1. cubic iridium (Ir) (space group Fm3̄m, No. 225), cleavage along a (111) plane doped with In at Ir sites, 3.91 In atoms/nm² (1 per 4 primitive surface cells), charge-neutral supercell, cleaved between atomic layers 2.22 Å apart: PBEsol on rescaled r2SCAN geometries (remark: not checked against measurements) change in work of separation per In solute atom vs. the undoped crystal, without surface relaxation -0.95 eV, ideal cleavage strength (rigid separation, estimated at the opening where the r2SCAN stress peaks) 38.8 GPa, relative change in cohesive strength vs. the pure crystal (estimated at the r2SCAN peak-stress separation) -13.3 %
2. hexagonal gallium mononitride (GaN) (space group P6₃mc, No. 186), cleavage along a (101̄0) plane doped with In at Ga sites, wurtzite-type, 1 In per 4 planar primitive cells (1.51 at./nm²), electrically neutral cell, fracture through the 1.84 Å gap between atomic planes, Ga and N in the outermost layer of each face: r2SCAN+rVV10 on r2SCAN geometries (remark: not checked against measurements) change in work of separation per In solute atom vs. the undoped crystal, without surface relaxation -0.51 eV, ideal cleavage strength (rigid separation, estimated at the opening where the r2SCAN stress peaks) 37.7 GPa, relative change in cohesive strength vs. the pure crystal (estimated at the r2SCAN peak-stress separation) -2.2 %